Calculated properties

When BaCuNiF₆ [No. 5] is calculated with MACE-MPA-0 (machine-learned potential), the minimum optical phonon frequency ω_min at the Γ point (imaginary modes negative) is 71.09 1/cm.
When Mg₄N₂Se [No. 63] is calculated with PET-OMat-S (machine-learned potential), the minimum optical phonon frequency ω_min at the Γ point (imaginary modes negative) is 99.82 1/cm.
We ran PET-MAD-S 1.6+D3(BJ) (machine-learned potential) on Na2TiF6 [P-31m] and found that its minimum optical phonon frequency ω_min at the Γ point (imaginary modes negative) is 13.62 1/cm.
We ran GGA-PBEsol on ZrRhPdCu [No. 47] and found that its minimum optical phonon frequency ω_min at the Γ point (imaginary modes negative) is 145.9 1/cm.